When C9H13NO6 in P21 is calculated with r2SCAN+rVV10, the C 2p orbital occupancy per atom is 2.5, the occupied C 2p band center relative to the valence band maximum is -4.84 eV, the H 1s orbital occupancy per atom is 0.7, the occupied H 1s band center relative to the valence band maximum is -4.99 eV, the O 2p orbital occupancy per atom is 4.6 and the occupied O 2p band center relative to the valence band maximum is -3.46 eV.
When C15H24Cl2FeN24O8 in R3 is calculated with r2SCAN+rVV10, the N 2p orbital occupancy per atom is 2.8, the occupied N 2p band center relative to the valence band maximum is -5.26 eV, the H 1s orbital occupancy per atom is 0.6, the occupied H 1s band center relative to the valence band maximum is -6.48 eV, the Cl 3p orbital occupancy per atom is 1.4 and the occupied Cl 3p band center relative to the valence band maximum is -8.27 eV.